Computed values

crystal  space group  functional  remark  computed energy gap [eV]
CaTb2Al2GeTe8  P2_1/m  HSE06  4f levels left out  1.70
La2ZnP4  P2_1  HSE06  -  0.60
Ca2CdIn(OH)S4  P-3m1  HSEsol  -  2.84
NiGeS  Pca2_1  HSE06  -  0.39